Simulation summary

compound  symmetry  case  theory  shortest Ru–Ru distance [Å]  minimum Ru–Al nearest-neighbor distance [Å]  shortest Al–Al distance [Å]
Al  Fm3̄m, no. 225  randomly distributed Ru_Al substitutional defects, 2.9 defects per 100 lattice sites  PBEsol  3.10  2.61  2.62